DFT results

BaCo2P2 (space group I4/mmm) by r²SCAN -> ρ 5.90 g cm⁻³, energy relative to competing phases -92 meV atom⁻¹, cohesive energy Ec 4.51 eV atom⁻¹, electronic DOS g(EF) 0.48 per eV per atom
ZnSiN2 (space group I-42d) by r²SCAN -> ρ 4.93 g cm⁻³, energy relative to competing phases 7 meV atom⁻¹, cohesive energy Ec 4.89 eV atom⁻¹